First-principles data

hydrogen interstitial near the heterointerface of an amorphous La2O3 film on amorphous SiO2, distance to interface 2 = 3.0 Å, in a-La2O3, local coordination 1 La + 1 O at q = +1, 3 La at q = -1; HSE06 hybrid DFT (remark: one site in one model; one charge is only metastable; the H stays a proton, with its electrons on the stack's own atoms; not converged with the cell's size; its depth differs with its charge; this method missed its lab check; includes rebonding); Franck–Condon (vertical) transition level from charge 0 to +1, above Ev of a-La2O3 2.78 eV; reorganization energy in the final charge state, q = 0 → +1 2.02 eV; ΔQ = (Σ mi ΔR_i²)^½ between charge states +1 and 0 19.4 amu^½ Å